First-principles data

With DFT-r2SCAN, we obtain for InSb (F-43m) with Si on 6.25% of the In sites (9.0×10²⁰ cm⁻³) (periodic array of neutral dopants, at the undoped r2SCAN+rVV10 lattice, no spin-orbit coupling) (remark: the same calculation in HSE06 missed its lab check; the sampled k-points may miss some valleys) a rise of the absorption edge (undoped host with as many electrons in jellium) of 1.145 eV, an optical effective mass (undoped host with as many electrons in jellium) of 0.204 m_e and a unscreened plasma energy (undoped host with as many electrons in jellium) of 2.47 eV.
Calculations on B on C's site next to Be on C's site in C [Fd-3m] (charge 0, spin 1/2, about Cs symmetry, nucleus: B with 3 C at 1.53 to 1.54 Å and 1 Be at 2.03 Å, part of the defect, 2.82 Å from the atom with the most spin) with r2SCAN on HSE06 geometries (remark: probably depends on the cell's size) yield a quadrupole coupling eQVzz/h of ¹¹B of 4.88 MHz and a net spin on the atom (in its Voronoi cell) of 0.000 electrons.
Calculations on interstitial H in ZrSiO4 [I41/amd] (charge -1, C2h symmetry, local vibrational mode: the highest of 2) with DFT-r2SCAN (remark: rough, as the stretch pulls hard on its neighbours) yield a harmonic wavenumber of 2148 cm-1 and a harmonic wavenumber (D in place of the defect's H) of 1543 cm-1.
With r2SCAN ΔSCF on HSE06 geometries, we obtain for an O atom (bonded to 3 Al at 1.81 to 1.88 Å; 1.8 Å from the defect's centre; 3.6 Å into the amorphous Al2O3 from the interface) at an O vacancy (charge +2; 5.2 Å into the amorphous Al2O3 from the interface) in a stack of amorphous SiO2 with an amorphous Al2O3 overlayer (remark: atoms' shifts narrowly missed their lab check; one small model of the interface; includes a wider rearrangement of the stack) a core-level O 1s binding-energy shift (relative to the mean line inside the amorphous Al2O3 without the defect) of 1.52 eV.
With DFT-r2SCAN, we obtain for substitutional Mn on Mo sites at the MoSi2(110)/TiN(111) interface (tetragonal MoSi2, N-terminated TiN) (Γ = 1/0.71 atoms/nm², 4:9 interface supercell, twisted by 0.1°, TiN lattice strained 0.9% and 0.6%) (remark: not checked against measurements; an idealized interface, with no sites tried inside the TiN; the solute relaxes over 1 Å off that site) a segregation energy from a substitutional site in bulk MoSi2 (negative if bound) (most stable site) of -1.80 eV.
Calculations on the aqueous cleavage of the Si-N bond of Si(CH3)3-NHSiH3 (a cluster model of SiCN) by F⁻ with NH4⁺ (3 further explicit waters, etchant at 1 mol/L, its parts already together, associative path) with r2SCAN-D4/SMD//B3LYP-D4 (remark: this method missed its lab check; the change with temperature is unreliable; ωB97M-V's Si-N barriers are far below those from measured etch rates) yield a log10 of the Eyring rate per bond in s⁻¹ (80 °C, 1 mol/L of preassociated etchant) of 0.5.
Calculations on HCOOH(ad) → HCOO(ad) + H(ad) on Cp/Ir(111) (Cp precoverage 1.9 × 10¹⁴ cm⁻²) (slab cell with a surface area of 1.61 nm²) with r2SCAN+rVV10//rev-vdW-DF2 (remark: the same calculation in rev-vdW-DF2 missed its lab check on clean surfaces' barriers; the layer has a lower arrangement that the search missed; any barrier to entering the layer is left out) yield an energy of the transition state relative to the gas-phase reactant of -0.64 eV.
Calculations on Sn on Te's site in Bi3SbTe6 [R-3m] (an ordered alloy, on the 6c site with 3 Bi neighbours at a mean 3.07 Å) with DFT-HSE06 yield a distance from the Sn atom to its nearest neighbour, Te (charge +4) of 2.92 Å, a displacement of the Sn atom from the lattice site (charge +4) of 1.31 Å, a distance from the Sn atom to its nearest neighbour, Te (charge 0) of 2.94 Å, a displacement of the Sn atom from the lattice site (charge 0) of 0.76 Å, a distance from the Sn atom to its nearest neighbour, Bi (charge -2) of 3.06 Å and a displacement of the Sn atom from the lattice site (charge -2) of 0.48 Å.
Calculations on the etch step F2(g) → F (on a further Ge and a further Ge) + F (on the site's own Ge), with the surface's Ge-Ge parted (the first reaction of F2 near the Ge-Si back bond of (*Ge)(*Si)GeF2; once the site has reacted with 1 F2) on Si0.5Ge0.5(100)-(2×1), with one F on each dimer atom (at a site with one Ge that starts bonded to F at 1.72, F at 1.78, Si at 2.40 and Ge at 2.43 Å, 1.22 nm² cell) with r2SCAN+rVV10 (remark: its k-points omit Γ, so the gap may be too wide; one random arrangement of the alloy) yield a highest occupied level of the slab (before the step, relative to vacuum) of -7.05 eV and a lowest unoccupied level of the slab (before the step, relative to vacuum) of -5.56 eV.
With HSE06 on r2SCAN geometries, we obtain for an O atom (bonded to 2 Ga and 2 Zn; 3.26 Å from the defect) at interstitial H (charge +1; as a hydroxyl; nearest metals Zn at 2.3 Å, Ga at 2.5 Å, Ga at 2.6 Å, Zn at 2.7 Å and Ga at 3.1 Å) in amorphous In-Ga-Zn oxide (In:Ga:Zn = 1:3:6) (remark: such values missed their lab check; a learned potential made the glass) a quadrupole coupling C_Q of ¹⁷O of -4.25 MHz.
With DFT-r2SCAN, we obtain for Pt on W's site in amorphous Ta40W35Si25 (mean over sites) (remark: a learned potential made the glass) a Bader charge of Pt of -1.60 e, a Bader volume of Pt of 20.5 Å³, a magnetic moment of Pt of 0 μB and a distance from Pt to its nearest atom of 2.42 Å.
Calculations on SiH4 adsorbed on the Si-terminated NbSi2(10-12) surface pre-covered by 16.9 Nb nm⁻² (slab cell with a surface area of 1.53 nm²) with RPBE//rev-vdW-DF2 (remark: the same calculation in rev-vdW-DF2 missed its lab check on clean surfaces; the surface itself rearranges; the layer rearranges into a lower form than its reference; an adsorbed state may be short-lived; it may split as it lands; the layer is metastable) yield an adsorption energy (negative if bound) of -1.81 eV.
Calculations on NO adsorbed on the Ru(0001) surface precovered with 2.0 × 10^14 CH2CHCHCH2/cm² (slab cell with a surface area of 1.02 nm²) with rev-vdW-DF2 (remark: this method missed its lab check on clean surfaces) yield an adsorption energy (negative if bound) of -3.00 eV and a change in adsorption energy from the clean surface (positive if weaker) of -0.14 eV.
Calculations on an In atom (bonded to 6 O; 3.76 Å from the defect) (the lower in coupling of 2 such) at an O vacancy with one H 4.6 Å away (charge +1; as H on metal; the missing O was bonded to 1 In and 3 Zn; the metals nearest to the vacant site are Zn at 1.9 Å, Zn at 2.3 Å, In at 2.6 Å, Zn at 2.9 Å and Ga at 3.2 Å) in non-crystalline InGaZnO4 formed by cooling at 270 kelvin per picosecond with LAK on r2SCAN geometries (remark: such values missed their lab check, which had only other elements; a learned potential made the glass; includes a lasting rearrangement of the glass; the sign means little, as η is near 1) yield a quadrupole coupling C_Q of ¹¹⁵In of -201 MHz.
With optB88-vdW//rev-vdW-DF2, we obtain for the reaction Rh(acac)(cod)* + O* → Rh(acac)* + cyclo[CH(O)CH2CH2CHCHCH2CH2CH]* on Rh(211) (acac: acetylacetonate, cod: 1,5-cyclooctadiene) (remark: this method puts whole depositions too far uphill) a reaction energy (each species adsorbed separately) of 0.20 eV.
With HSE06 on r2SCAN geometries, we obtain for an O atom (bonded to 3 Ga; 3.28 Å from the defect) at an O vacancy (charge +2; the missing O was bonded to 3 In and 1 Ga; nearest metals In at 2.4 Å, In at 2.5 Å, In at 2.5 Å, Ga at 2.5 Å and Ga at 3.2 Å) in amorphous In-Ga-Zn oxide (In:Ga:Zn = 1:4:1) (remark: such values missed their lab check; a learned potential made the glass; includes a lasting rearrangement of the glass) a quadrupole coupling C_Q of ¹⁷O of 3.32 MHz.
Calculations on the O interstitial in cubic PtAl2 intermetallic [Fm-3m] (at 1 bar O2, assuming no compound formation) with PBEsol on rescaled r2SCAN geometries (remark: not checked against measurements; the lowest interstitial has a host atom off its site, which may take a high barrier to reach; in the undisturbed crystal it would dissolve less, bind to vacancies more strongly and perhaps move faster; beyond the dilute limit, so only a formal value) yield a log10 of the solubility in O atoms per host atom (100 °C) of 27.4, a log10 of the solubility in O atoms per host atom (400 °C) of 13.8 and a log10 of the solubility in O atoms per host atom (800 °C) of 7.6.
Calculations on a C atom (bonded to 3 H and B, and to Si of the surface) of intact adsorbed BMe3 on clean NiSi(010) (Pnma setting, b the shortest axis) (adsorbed at an areal density of 0.89/nm²) with RPBE ΔSCF on r2SCAN+rVV10 geometries (remark: its lab check passed, but had no case like this; the thin slab distorts; the surface is metastable, as it has a lower form) yield a core-level C 1s binding energy (from the Fermi level, calibrated to one measured line) of 284.40 eV.
Calculations on F hopping between interstitial positions in orthorhombic molybdenum nitride (MoN) [Pnma] with PBEsol on rescaled r2SCAN geometries (remark: not checked against measurements; the small cell strains the saddle, raising its energy) yield a migration barrier for diffusion within the (100) plane (without zero-point energy) of 1.90 eV and a migration barrier for diffusion within the (100) plane (with zero-point energy from r2SCAN) of 1.88 eV.
Calculations on a Zn atom (bonded to 4 O; 2.48 Å from the defect) at interstitial H (charge -1; as H on metal; nearest metals Zn at 1.8 Å, Zn at 1.8 Å, Zn at 2.5 Å, Zn at 2.7 Å and In at 3.0 Å) in amorphous mixed oxide of indium, gallium and zinc in the atomic proportions 1:1:2 with HSE06 on r2SCAN geometries (remark: such values missed their lab check; a learned potential made the glass; usually not the lowest form at this charge) yield a quadrupole coupling C_Q of ⁶⁷Zn of -22.6 MHz.
Calculations on N substituting for O, with extra H, close to the interface of amorphous Al2O3 with bixbyite-type In2O3(001) (2.5 Å away from interface 1, within the bixbyite In2O3) with DFT-r2SCAN (remark: one site in one model; a metastable level in HSE06; the passivant doesn't stay bonded at the defect; includes a wider rearrangement of the stack; an unsure charge correction; its depth differs with its charge; the same calculation in HSE06 missed its lab check) yield a transition level above valence band of bixbyite In2O3 (+5/+4) of 1.44 eV.
With r2SCAN+rVV10, we obtain for a single In adatom at an A step (with a square microfacet) of Cu(111) (remark: this method missed its lab check on barriers) a hopping barrier on the upper terrace of 0.034 eV, a hopping barrier along the step's foot of 0.154 eV, a barrier for descending the step by a hop, from its upper edge of 0.282 eV, a Ehrlich-Schwoebel barrier by a hop (descent saddle less terrace saddle) of 0.261 eV, a barrier for descending the step by exchange, from its upper edge of 0.405 eV and a Ehrlich-Schwoebel barrier by exchange (descent saddle less terrace saddle) of 0.385 eV.
Calculations on a free-standing [2-1-10] NW (diameter 0.85 nm) of trigonal Ni2Al3 intermetallic [P-3m1] (17 atoms per unit cell, composition Al10Ni7, T = 300 K, transport along the wire axis) with PBEsol on rescaled r2SCAN geometries (remark: not checked against measurements) yield a ballistic conductance (Fermi level shifted by -0.2 eV) of 3.57 G₀, a ballistic conductance (Fermi level shifted by -0.1 eV) of 3.37 G₀, a ballistic conductance (Fermi level shifted by +0.1 eV) of 4.69 G₀ and a ballistic conductance (Fermi level shifted by +0.2 eV) of 5.07 G₀.
Calculations on a Cl atom (bonded to Mo, and to Ta of the surface; Cl-Mo 2.56 Å, Cl-surface Ta 2.46 Å; one of 2 alike) of intact adsorbed MoOCl4 on bare cubic TaN(100), distorted (coverage 0.65 per nm²) with RPBE ΔSCF on r2SCAN+rVV10 geometries (remark: not checked against measurements; the thin slab distorts; the surface is metastable, as it has a lower form; partly dissociated, with a bond stretched by over 18%; the slab is probably too thin, so it may be 0.4 eV off; at best metastable, as a reacted form is lower) yield a core-level Cl 2p3/2 binding-energy shift (relative to Cl bonded to Mo in gaseous MoOCl4, after adding the adsorbate-free surface's work function) of -3.57 eV.
With PBEsol on r2SCAN+rVV10 geometries, we obtain for a free-standing (101) film of 6 cation layers cut from tetragonal (P42/nmc) HfO2 (indexed on a 3.6 × 3.6 × 5.2 Å cell, with 2 H2O taken up on each face, doped with 1 La for Hf and 1 interstitial H per 45 Å² cell, dopants in the middle layers) (remark: not checked against measurements) a solution energy (taking up hexagonal La2O3 and H2O and giving off monoclinic HfO2) of -0.030 eV per La.
Calculations on a pair made of a Ge-on-Si substitution and a B-on-Si substitution in quartz (SiO2) [P3221] (M_tot = 2 μ_B at q = +1, M_tot = 1 μ_B at q = 0, metastable state at q = 0) with HSE06 + one-dimensional multiphonon theory (remark: the carrier changes its orbital on the way; such values missed their lab check badly, and real capture can be far faster) yield a direct multiphonon capture cross-section at 300 K (hole capture at charge 0) of 5.4e-17 cm², a direct multiphonon capture cross-section at 150 K (hole capture at charge 0) of 2.3e-17 cm², a direct multiphonon capture cross-section at 450 K (hole capture at charge 0) of 9.1e-17 cm², a direct multiphonon capture coefficient at 300 K (hole capture at charge 0) of 3.1e-10 cm³/s and an activation energy of the capture cross-section near 300 K (hole capture at charge 0) of 0.03 eV.
With DFT-r2SCAN, we obtain for a Ga atom (neighbours O at 1.83, 1.88, 1.89 and 1.89 Å; nearest metal Ga at 3.10 Å; 1.94 Å from the defect) at an O vacancy (charge +2; the missing O was bonded to 2 In and 1 Ga; nearest metals Ga at 1.9 Å, In at 2.5 Å, In at 2.8 Å, In at 3.2 Å and In at 3.6 Å) in amorphous In-Ga oxide (In:Ga = 2:1) (remark: such values missed their lab check; a learned potential made the glass; includes a lasting rearrangement of the glass) a quadrupole coupling C_Q of ⁷¹Ga of 25.2 MHz and a field-gradient asymmetry η of 0.30.
With rev-vdW-DF2, we obtain for a bilayer of GaSe-type Ga2SSe (S-Ga-Ga-Se from the bottom) on ZrS2 in AbC AbbA stacking (stacking listed bottom to top, anions in uppercase, layers strained to a common in-plane lattice constant) (remark: not checked against measurements) a valence band maximum relative to the vacuum above of -5.971 eV and a conduction band minimum relative to the vacuum above of -5.200 eV.
Calculations on SiH2Cl2 adsorbate on a clean amorphous Al2O3 substrate (coverage 0.90 × 10¹⁴ cm⁻², molecular state) with rev-vdW-DF2//r2SCAN+rVV10 (remark: not checked against measurements; one small patch, and a learned potential made the glass; at best metastable, as a reacted form is lower in r2SCAN+rVV10) yield an adsorption energy (negative if bound) of -0.58 eV.
With RPBE on rescaled r2SCAN geometries, we obtain for the S interstitial in hexagonal Ti [P63/mmc] (at 1 bar S2, assuming no compound formation) (remark: not checked against measurements; beyond the dilute limit, so only a formal value) a log10 of the solubility in S atoms per host atom (100 °C) of 22.7, a log10 of the solubility in S atoms per host atom (400 °C) of 10.2 and a log10 of the solubility in S atoms per host atom (800 °C) of 4.5.
Calculations on the 3C polytype of SiC (F-43m) with selenium substituting for 6.25% of the carbon at a dopant density of 3.0×10²¹ cm⁻³ (neutral dopants in a periodic supercell, undoped r2SCAN lattice parameters, without SOC) with HSE06 on r2SCAN geometries (remark: this method missed its lab check) yield an optical effective mass of the electrons of 0.425 m_e and a unscreened plasma energy of 4.43 eV.
With r2SCAN+rVV10, we obtain for perovskite SrTiO3 with 1 La for Sr and 1 Al for Ti in 4 formula units (lowest arrangement found, (001) film clamped to the lattice of SrRuO3, space group P1, pseudocubic axes a ≤ b) (remark: this method missed its lab check; for one orientation of the dopants; the cell is polar, so this may be a frozen ferroelectric's response; r2SCAN+rVV10 missed a lab check of how strain shifts anatase's soft mode; omits the quantum motion that keeps real SrTiO3 non-polar) a soft-mode frequency along c of 168 cm-1 and a soft-mode share of the ionic permittivity along c of 0.14.